DFT results

Task: estimate the DFT-PBEsol result for Cs2LiSbI6 [Fm-3m].
Answer: hole mass (harmonic mean over directions) 0.894 m_e

Task: estimate the DFT-PBEsol result for PbHfO<sub>3</sub> [I4/m] (+2% biaxial strain in the (001) plane).
Answer: hole mass (harmonic mean over directions) 1.139 m_e, energy relative to the unstrained cell 1.631 meV/atom and mean in-plane stress, positive in tension 1.068 GPa

Task: estimate the DFT-PBEsol result for NaNbO<sub>2</sub>S [P4/mmm] (at 15 GPa).
Answer: hole mass (harmonic mean over directions) 0.203 m_e

Task: estimate the DFT-PBEsol result for Ta<sub>3</sub>VN<sub>4</sub>O<sub>4</sub> [Cm] (remark: doubtful).
Answer: hole mass (harmonic mean over directions) 1.491 m_e

Task: estimate the DFT-PBEsol result for MnS [R-3m] (-1.2% biaxial strain in the (0001) plane) (remark: doubtful: the gap is so narrow that the bands may be inverted).
Answer: hole mass (harmonic mean over directions) 0.208 m_e

Q: What does GLLB-SC give for tetragonal ZrO<sub>2</sub> (remark: doubtful)?
A: The hole mass (harmonic mean over directions) is 1.701 m_e.

Task: estimate the PBE+D3(BJ) result for Li<sub>2</sub>SrSnS<sub>4</sub> [I-42m] (+2.4% uniaxial strain along [100]).
Answer: hole mass (harmonic mean over directions) 0.746 m_e, energy relative to the unstrained cell 2.519 meV/atom and uniaxial stress, positive in tension 1.638 GPa

Task: estimate the PW91 result for BiAlO<sub>3</sub> [R3m].
Answer: hole mass (harmonic mean over directions) 1.415 m_e

Task: estimate the DFT-PBE result for a freestanding sheet of Mo<sub>2</sub>SeS<sub>3</sub> (+0.8% uniaxial strain along a shortest lattice vector) (remark: doubtful).
Answer: hole mass (harmonic mean over directions) 0.577 m_e

Q: What does DFT-r2SCAN give for NaMgGaO3 [C2/c]?
A: The hole mass (harmonic mean over directions) is 2.354 m_e.

Task: estimate the DFT-PBE result for Ge<sub>3</sub>Sn<sub>3</sub>N<sub>8</sub> [Pm] (remark: doubtful).
Answer: hole mass (harmonic mean over directions) 1.719 m_e

Task: estimate the DFT-PBE result for K<sub>3</sub>TeF [Pm-3m] (+2.4% biaxial strain in the (001) plane).
Answer: hole mass (harmonic mean over directions) 0.677 m_e